Compound, Space group, Method, Remark, Result
La5Pb3P, P63/mcm, r²SCAN + SOC, "The undoped crystal's own electrons and holes change the coefficient by 10 μV/K or more up to 10²⁰ per cm³ at 300 K, up to 10²¹ at 600 K and up to 10²¹ at 900 K, and the second set's often at heavier doping and lower temperature too. Those values, of which some even have their sign reversed, hang on the gap, and on giving electrons and holes the same relaxation time. r2SCAN can close a real gap", intrinsic Seebeck coefficient along the c axis at 900 K -4 μV K⁻¹
Sr₄Bi₂S, Cmce, r²SCAN + SOC, "The undoped crystal's own electrons and holes change the coefficient by 10 μV/K or more up to 10¹⁸ per cm³ at 900 K, and the second set's often at heavier doping and lower temperature too. Those values hang on the gap, and on giving electrons and holes the same relaxation time. r2SCAN usually makes a gap too narrow. HSE06 gives these bands a gap of 0.62 eV", undoped Seebeck coefficient at 300 K -564 μV K⁻¹
BaAu₂SnS₄, C222₁, HSE06 + SOC, -, undoped Seebeck coefficient at 600 K -100 μV K⁻¹
La2Ti2O5S2, I4/mmm, HSE06 + SOC, -, undoped Seebeck coefficient at 900 K -126 μV K⁻¹
BaGe₂As₂, P4₂mc, HSE06 + SOC, -, undoped Seebeck coefficient at 900 K -6 μV K⁻¹
CoSbS, Pbca, r²SCAN + SOC, "The undoped crystal's own electrons and holes change the coefficient by 10 μV/K or more up to 10¹⁹ per cm³ at 600 K and up to 10²⁰ at 900 K, and the second set's often at heavier doping and lower temperature too. Those values, of which some even have their sign reversed, hang on the gap, and on giving electrons and holes the same relaxation time. r2SCAN usually makes a gap too narrow", undoped Seebeck coefficient at 600 K -10 μV K⁻¹; undoped Seebeck coefficient at 900 K -58 μV K⁻¹
Ca₃Ga₅, Cmcm, r²SCAN + SOC, "The undoped crystal's own electrons and holes change the coefficient by 10 μV/K or more up to 10²¹ per cm³ at 300 K, up to 10²¹ at 600 K and up to 10²¹ at 900 K, and the second set's often at heavier doping and lower temperature too. Those values hang on the overlap, and on giving electrons and holes the same relaxation time. r2SCAN can close a real gap. HSE06 gives these bands no gap", intrinsic Seebeck coefficient along the b axis at 300 K 2 μV K⁻¹
SrAgTeF, P4/nmm, HSE06 + SOC, -, undoped Seebeck coefficient at 900 K -502 μV K⁻¹
covellite CuS, -, r²SCAN + SOC, "The undoped crystal's own electrons and holes change the coefficient by 10 μV/K or more up to 10²¹ per cm³ at 300 K, up to 10²¹ at 600 K and up to 10²¹ at 900 K, and the second set's often at heavier doping and lower temperature too. Those values hang on the overlap, and on giving electrons and holes the same relaxation time. r2SCAN can close a real gap. HSE06 gives these bands no gap", intrinsic Seebeck coefficient along the c axis at 300 K 7 μV K⁻¹
AgCuTiTe3, C2/m, r²SCAN + SOC, "The undoped crystal's own electrons and holes change the coefficient by 10 μV/K or more up to 10¹⁹ per cm³ at 300 K, up to 10²⁰ at 600 K and up to 10²⁰ at 900 K, and the second set's often at heavier doping and lower temperature too. Those values hang on the gap, and on giving electrons and holes the same relaxation time. r2SCAN usually makes a gap too narrow. HSE06 gives these bands a gap of 0.46 eV", undoped Seebeck coefficient along the best-conducting direction at 300 K 17 μV K⁻¹; undoped Seebeck coefficient along the best-conducting direction at 600 K 2 μV K⁻¹
TiGeO4, P21/c, r²SCAN + SOC, -, undoped Seebeck coefficient along the second-best conducting direction at 900 K 387 μV K⁻¹; intrinsic thermopower along the third most conductive direction at 900 K 442 μV K⁻¹
Ag₃VO₄, C2/c, HSE06 + SOC, -, undoped Seebeck coefficient along the second-best conducting direction at 900 K -639 μV K⁻¹; intrinsic thermopower along the third most conductive direction at 900 K -125 μV K⁻¹
Ba₃ScTe₅, P6₃/mcm, HSE06 + SOC, -, intrinsic Seebeck coefficient along the c axis at 300 K 1 μV K⁻¹; intrinsic Seebeck coefficient along the c axis at 600 K 2 μV K⁻¹